In2Ga2SeTe3 (Fmm2), +2.4% biaxial strain in the (001) plane, other dimensions held by DFT (PBE) (remark: without LO-TO splitting) => highest zone-center phonon 229 cm⁻¹
Mg2PbS4Sn (#65) by DFT (PBEsol) (remark: without LO-TO splitting) => highest zone-center phonon 273 cm⁻¹
Nb2CAl MAX phase (P63/mmc) by MACE-MPA-0 (machine-learned potential) (remark: without LO-TO splitting) => highest zone-center phonon 537 cm⁻¹
CaIPSr (#25) by MACE-MPA-0 (machine-learned potential) (remark: without LO-TO splitting) => highest zone-center phonon 285 cm⁻¹
AlGaInSb3 (#186) by DFT (PBEsol) (remark: without LO-TO splitting) => highest zone-center phonon 310 cm⁻¹
AuInS2 (#156) by DFT (PBE) (remark: without LO-TO splitting) => highest zone-center phonon 275 cm⁻¹
MoS4Ti (#187) by PBE+D3(BJ) (remark: without LO-TO splitting) => highest zone-center phonon 446 cm⁻¹
As2CuNiSr (#119) by SevenNet-0 (machine-learned potential) (remark: without LO-TO splitting) => highest zone-center phonon 163 cm⁻¹